{"formula": "hydroxylated α-cristobalite SiO₂(101) (single silanols, 4.9 OH/nm²)", "case": "reaction O-Ge(OEt)3* + Te(SiMe3)2 → O-Ge(OEt)2(Te(SiMe3))* + SiMe3(OEt) (ligand swap with a co-reactant; following O-H* + Ge(OEt)4 → O-Ge(OEt)3* + EtOH; the grafted Ge is bonded to one O of the surface), 1.63 nm² supercell", "xc": "r2SCAN+rVV10", "ZPE contribution to E_a (from the adsorbed state) [eV]": -0.02, "vibrational zero-point contribution to the saddle-point energy relative to the reactants at infinite separation [eV]": -0.03, "zero-point energy correction to the adsorption energy before reaction [eV]": 0.00, "ΔZPVE from isolated reactants to isolated products [eV]": 0.01}
{"formula": "F-Ge(110) surface with each top Ge atom singly terminated", "case": "etch step (*Ge)(*GeF)GeF2 + HCl(g) → (*Ge)GeClF2 + *GeHF (HCl breaking the Ge-Ge chain bond; once the site has reacted with 1 F2), 1.36 nm² surface cell", "xc": "r2SCAN+rVV10", "zero-point vibrational energy (ZPVE) correction to the barrier height from the adsorbed state [eV]": -0.07, "transition-state ZPVE relative to that of the separated reactants [eV]": -0.02, "ZPE correction to the reactant adsorption energy [eV]": 0.05, "ZPE correction to the reaction energy (separated reactants → product) [eV]": 0.07}
{"formula": "amorphous AlOF", "case": "ligand transfer F* + HCOOH → HCOO* + HF, which hands HCOO to a top Al atom (originally bonded to 4 F and 2 O), 1.39 nm² surface cell", "xc": "r2SCAN+rVV10", "remark": "one site of one small amorphous model; other bonds change too; the starting site has a lower form", "ΔE_ZPE for the barrier measured from the adsorbed state [eV]": -0.10, "zero-point correction to the adsorption energy before reaction [eV]": 0.06}
{"formula": "H-covered Ge(001)-2×1", "case": "reaction H* + H* → H2(g) (recombinative desorption) at facing atoms of two dimer rows (Ge-H and Sn-H), 2.56 nm² cell", "xc": "r2SCAN+rVV10", "zero-point energy difference between transition state and initial state [eV]": -0.12, "ΔZPE of reaction (to separated products) [eV]": -0.11}